Calculated properties

- CaHf7S12 (Cmcm): DFT-r2SCAN shear modulus μ 38 GPa, elastic modulus 96 GPa
- orthorhombic sodium bismuth sulfide (Cmme): r²SCAN+rVV10 net spin moment 0.00 μ_B/atom
- hexagonal ZnNaP (P63/mmc): DFT-HSE06 calculated minimum direct energy gap 1.96 eV
- CaBe2As2 (P-3m1): r²SCAN+rVV10 shear modulus μ 55 GPa, elastic modulus 134 GPa
- calcite-type aluminum orthoborate (R-3c): DFT-r2SCAN calculated density 3.61 g/cm³, energy above the convex hull of competing phases 2 meV per atom, E_coh 6.60 eV/atom
- BaMg2Pd (Cmcm), (130) surface: DFT-r2SCAN workfunction 2.92 eV
- cubic MgSeO4·3H2O (P213): DFT-r2SCAN shear modulus μ 18 GPa, elastic modulus 47 GPa
- rhombohedral SnZn4Cu3Ni2(0001) (R3m): RPBE ΔE_H (RPBE) 0.11 eV
- rhombohedral PaRbBr6 (R-3m): vdW-DF-cx calculated density 4.41 g/cm³, energy above the convex hull of competing phases -53 meV per atom
- triclinic Bi7SnSi5O24As (P1): DFT-HSE06 calculated minimum direct energy gap 3.68 eV, calculated band-gap energy (incl. SOC) 3.28 eV, calculated density 6.39 g/cm³, energy above the convex hull of competing phases 34 meV per atom
- Zr7SnO16 (P1): DFT-HSE06 calculated band-gap energy (incl. SOC) 5.02 eV
- hexagonal AgSr3AsTe2(10-14) (P63/mmc): r²SCAN+rVV10 surface energy 0.79 J m⁻²
- LiSr4Tl12 (Im-3m): DFT-r2SCAN shear modulus μ 13 GPa, elastic modulus 35 GPa
- HgZr4N3 (R3m): DFT-r2SCAN cell volume per atom 14.6 Å^3/atom
- tetragonal ordered In0.5Ga0.5N (P-4m2): DFT-r2SCAN shear modulus μ 76 GPa, elastic modulus 198 GPa
- RbIO4 (I41/a), no spin: r²SCAN+rVV10 formation enthalpy -0.83 eV/atom
- tetragonal Al2Ga2TcRe3Si4 (P4mm): DFT-HSE06 bulk modulus calculated with the HSE06 hybrid functional 224 GPa, elastic shear modulus μ at the HSE06 level 179 GPa, modulus of elasticity (HSE06) 424 GPa
- tetragonal CrAlFeO4 (P4122): DFT-r2SCAN formation enthalpy -2.40 eV/atom
- rhombohedral Ga13In14Sb2P27 (R3): r²SCANh calculated electronic band gap 1.09 eV
- brookite titanium dioxide: DFT-r2SCAN E_f(V_O) at the surface 4.58 eV
- monoclinic NaLaO4 (Pc): G0W0 with spin-orbit coupling calculated electronic band gap 6.35 eV
- rhombohedral Al7Ta6 (R-3m): DFT-r2SCAN calculated electronic band gap 0.00 eV
- trigonal Bi2Mn2Ba(01-11) (P-3m1): r²SCAN+rVV10 E_vac − E_VBM 3.84 eV
- tetragonal Ga2SiSe(100) (I-42d): DFT-r2SCAN surface energy 0.78 J m⁻²